ZrNb2MoN4 [P2/m], -1.6% uniaxial strain along [010] by PBEsol -> volume 11 Å³ per atom
tetragonal CaCdZn6S8 [P-42m, #111] by MACE-MPA-0 (machine-learned potential) -> volume 22 Å³ per atom